First-principles data

r2SCAN meta-GGA predicts that CsCrO3F (#2) has a calculated E_gap of 3.21 eV.

r²SCAN+U predicts that LiFeSi2O6 (P21/c) has a formation energy from the elements of -2.68 eV/atom.

r2SCAN meta-GGA predicts that TlInO2 (#166) has a total magnetic moment per atom of 0.00 μB/atom.

r2SCAN meta-GGA predicts that BaAgRuO5 (#74) has a formation energy from the elements of -1.39 eV/atom.

DD-RSH-CAM with spin-orbit coupling gives Cs2SiP2 (#72) a calculated E_gap of 2.54 eV.

r2SCAN meta-GGA gives VMn2Ru4Sn (#123) an atomic volume of 14.2 Å³/atom.

r2SCAN meta-GGA predicts that Ca2MgAu3P3 (#194) has an atomic volume of 19.7 Å³/atom.

Experimentally, LiTiO2 (Fm-3m) has a density of 3.8 g/cm³ (powder, cubic, disordered Li and Ti). r2SCAN meta-GGA gives LiTiO2 (I41/amd) a calculated density of 4.18 g/cm³, an E_hull (compound itself excluded from the hull) of -18 meV atom⁻¹, an E_coh of 5.86 eV/atom and a N(EF) of 0.26 per eV per atom.

r²SCANh predicts that BaSbO3 (#225) has a total magnetic moment per atom of 0.00 μB/atom.

r2SCAN meta-GGA gives KGaF4 (#36) a calculated density of 3.57 g/cm³, an E_hull (compound itself excluded from the hull) of 32 meV atom⁻¹ and an E_coh of 4.20 eV/atom.

HSE06 hybrid DFT predicts that SrMgZnN2 (P3m1) has a calculated E_gap of 2.11 eV.

As measured, CaGdAlO4 (I4/mmm) has a band gap of 4.5 eV (single crystal). HSE06 hybrid DFT gives CaGdAlO4 (#107) a calculated E_gap of 4.98 eV.

r2SCAN meta-GGA predicts that Sr2Pd3Si5 (#72) has an atomic volume of 18.3 Å³/atom.

DD-r²SCANH with spin-orbit coupling gives Y(CO3)(OH)·H2O (#4) a calculated E_gap of 9.39 eV.

DFT (PBE) predicts that PbSnS2 (#166) has an atomic volume of 26.1 Å³/atom.

When Mg3AlN3 (hexagonal) is measured, the density is 2.8 g/cm³. r2SCAN meta-GGA predicts that Mg3AlN3 (P2/m) has a calculated density of 2.86 g/cm³, an E_hull (compound itself excluded from the hull) of 15 meV atom⁻¹ and an E_coh of 4.41 eV/atom.

RPBE against the same mixture predicts that Li2PtS2 (#71) (compare: mixture) has a RPBE energy relative to the mixture of competing phases of 80 meV atom⁻¹.

r²SCAN+rVV10 gives HgBO2 (#14) a bulk modulus B of 40 GPa.

r2SCAN meta-GGA gives LiTcPt2 (#187) an atomic volume of 14.3 Å³/atom.

PBEsol's bands and phonons, by Fröhlich's formula predicts that Tl3OI (#194) has a larger of the electron and hole Fröhlich coupling constants of 1.3.

r²SCAN+U predicts that Na3CoAl2O6 (#164) has a formation energy from the elements of -2.42 eV/atom.

r2SCAN meta-GGA predicts that Ba2Ag(PO4)2 (#12) has an atomic volume of 16.7 Å³/atom.

r²SCAN, on the structure from HSEsol predicts that MgAl2S4 (#62) has an optical relative permittivity at the r²SCAN level of 5.00.

r2SCAN meta-GGA gives Re2N (P63/mmc) a total magnetic moment per atom of 0.00 μB/atom.